DFT results

| Crystal | Symmetry | Case | Functional | Result |
|---|---|---|---|---|
| Ho₃Fe₂Ge₄ | C2/m | (311̄) slab | r2SCAN | surface energy 1.10 J m-2 |
| Mn6SiB2 | Immm | - | r²SCAN+DMFT at 600 K with a fixed double counting, paramagnetic | calculated paramagnetic-phase band gap from dynamical mean-field theory 0.0 eV; largest single-axis instantaneous local moment from dynamical mean-field theory 2.37 μ_B; local magnetic moment at long times in dynamical mean-field theory 1.42 μ_B |
| Gd3TcO7 | Amm2 | - | r2SCAN | volume per atom 13.3 Å³ per atom |
| LaNiSb | P63/mmc | - | LDA | net magnetic moment μ 0.00 μB per atom |